Simulation summary

Crystal; Symmetry; Case; Method; Remark; Substitution energy E_sub [eV]
Ge1 N4 Si2; Cc; germanium-site bismuth (Bi_{Ge}), 1/4 substitution; PBE; doubtful: it includes the strain energy of another functional's geometry; 4.47
RhAl3; P4/mmm; Zn substituting for Rh, 1 in 8; r2SCAN; doubtful: it includes the strain energy of another functional's geometry; 1.94
Be1 F6 Pd1; R-3; palladium-site platinum (Pt_{Pd}), 1/4 substitution; PBE; doubtful; -0.60
Al1 As1 Ga2 Sb2; P3m1; aluminum-site cadmium (Cd_{Al}), 1/4 substitution; PET-OMAD-S (machine-learned potential); -; 0.83
MgB2TiO6; R-3; Bi substituting for Ti, 1 in 4; MACE-MPA-0 (machine-learned potential); -; 5.90
Al8 S1 Se7; Cm; aluminum-site lead (Pb_{Al}) (site 8 of 8), 1/16 substitution; PBE+D3(BJ); -; 1.89
MnN2O6; Pa-3; Ag substituting for Mn, 1 in 4; PBEsol; doubtful; 2.32
tungsten digermanide (WGe2); I4/mmm; germanium-site gallium (Ga_{Ge}), 1/18 substitution; PET-OMAD-S (machine-learned potential); -; -0.06